DFT results

ScInAl2O6 in R3, Si-for-Al substitution (site 1 of 2), doped with 12.5% silicon / DFT (PBEsol) / cell parameter a: 5.112 Å / c lattice constant: 13.13 Å / doped-site bond distance d_avg, averaged over the 6 nearest neighbours: 1.817 Å / change in cell volume per atom: -0.659 %
LaPdGa3 in I-4m2 / DFT-LDA / cell parameter a: 4.227 Å / c lattice constant: 10.47 Å / crystallographic density D_x: 8.068 g cm⁻³ / ⟨d_NN⟩: 2.647 Å / smallest interatomic separation: 2.477 Å
B2 AlPd in Pm-3m, Mg-for-Al substitution, sublattice concentration 1/16 / DFT (PBEsol) / cell parameter a: 3.048 Å / doped-site bond distance d_avg, averaged over the 8 nearest neighbours: 2.702 Å / change in cell volume per atom: 0.545 %
beta-tin(IV) nitride in P63/m, C-for-N substitution (site 1 of 2), doped with 6.25% carbon / DFT (PBE) / cell parameter a: 9.003 Å / c lattice constant: 3.464 Å / doped-site bond distance d_avg, averaged over the 3 nearest neighbours: 2.125 Å / change in cell volume per atom: 1.185 %
Ti2WMoTe8 in P3m1, Cl-for-Te substitution (site 1 of 8), sublattice concentration 1/24 / rev-vdW-DF2 / cell parameter a: 3.598 Å / c lattice constant: 27.88 Å / doped-site bond distance d_avg, averaged over the 3 nearest neighbours: 2.523 Å / change in cell volume per atom: -0.585 %
SrCdPI in Pmm2 / DFT (PBEsol) / cell parameter a: 4.500 Å / b: 4.965 Å / c lattice constant: 6.885 Å
NaLaZr2O6 in Imm2 / r2SCAN meta-GGA / cell parameter a: 5.808 Å / b: 8.095 Å / c lattice constant: 5.752 Å / crystallographic density D_x: 5.408 g cm⁻³ / ⟨d_NN⟩: 2.149 Å / average bond length from Zr to its 6 closest atoms: 2.099 Å
Mn3Ir, thin (0001)-oriented layer, film thickness ~8 Å / DFT (PBEsol) / cell parameter a: 5.114 Å / ⟨d_NN⟩: 2.363 Å / out-of-plane distance between the outermost atoms: 6.003 Å
Sc3P2 in P4/m, As-for-P substitution (8-fold site), doped with 12.5% arsenic / DFT (PBE) / cell parameter a: 10.14 Å / c lattice constant: 3.777 Å / doped-site bond distance d_avg, averaged over the 8 nearest neighbours: 2.874 Å / change in cell volume per atom: 0.944 %
romarchite (stannous oxide) / r²SCAN+D3(BJ) / cell parameter a: 3.795 Å / c lattice constant: 4.787 Å; vs experiment: a = 3.77 Å (tetragonal)
Sn4S3Se4Te in P3m1, As-for-S substitution (site 2 of 3), doped with 11.1% arsenic / r²SCAN+D3(BJ) / cell parameter a: 3.814 Å / c lattice constant: 24.35 Å / doped-site bond distance d_avg, averaged over the 3 nearest neighbours: 2.699 Å / change in cell volume per atom: -0.645 %
nevskite (bismuth monoselenide) in P-3m1, Sb-for-Bi substitution (site 2 of 3), sublattice concentration 1/18 / PBE+D3(BJ) / cell parameter a: 4.204 Å / c lattice constant: 22.64 Å / doped-site bond distance d_avg, averaged over the 6 nearest neighbours: 2.918 Å / change in cell volume per atom: -0.459 %